{"compound": "Mg2CoWO6", "space_group": "R3", "method": "r²SCAN+U", "average electron effective mass [m_0]": 2.60}
{"compound": "ZnTcF₆", "space_group": "P3̄1c, No. 163", "method": "r2SCAN", "average electron effective mass [m_0]": 14.00}
{"compound": "RbCdTiCl₆", "space_group": "Cc, No. 9", "method": "r²SCAN+U+rVV10", "average electron effective mass [m_0]": 18.00}
{"compound": "ZnVO(AsO₄)", "space_group": "Pnma, No. 62", "method": "r2SCAN", "average electron effective mass [m_0]": 16.00}
{"compound": "La₂GdSbO₇", "space_group": "Imma, No. 74", "method": "r2SCAN", "average electron effective mass [m_0]": 0.56}
{"compound": "MgSiF₆", "space_group": "R3̄, No. 148", "method": "r2SCAN", "average electron effective mass [m_0]": 0.57}
{"compound": "C₇H₈N₄", "space_group": "P2₁2₁2, No. 18", "method": "r²SCAN+rVV10", "average electron effective mass [m_0]": 1.90}
{"compound": "SrSiF₆", "space_group": "R3̄, No. 148", "method": "r2SCAN", "average electron effective mass [m_0]": 0.56}
{"compound": "Al₂(HPO₃)₃·4H₂O", "space_group": "P2₁, No. 4", "method": "r2SCAN", "average electron effective mass [m_0]": 1.50}
{"compound": "NaNi(SO₄)F·2H₂O", "space_group": "P2₁/m, No. 11", "method": "r²SCAN+U", "average electron effective mass [m_0]": 50.00}
{"compound": "Na₃PO₃Se", "space_group": "R3c, No. 161", "method": "r2SCAN", "average electron effective mass [m_0]": 0.39}
{"compound": "Ba₂Ti₃S₈", "space_group": "C2/m, No. 12", "method": "r²SCAN+rVV10", "average electron effective mass [m_0]": 1.70}
{"compound": "FrAuSe2", "space_group": "P4/mbm", "method": "r²SCAN+rVV10", "average electron effective mass [m_0]": 0.58}
{"compound": "SrGeWO₆", "space_group": "P312, No. 149", "method": "r2SCAN", "average electron effective mass [m_0]": 0.88}
{"compound": "Pb2B2S5", "space_group": "P41212", "method": "r2SCAN", "average electron effective mass [m_0]": 0.67}
{"compound": "SrVHTeO6", "space_group": "P21/c", "method": "r2SCAN", "average electron effective mass [m_0]": 4.60}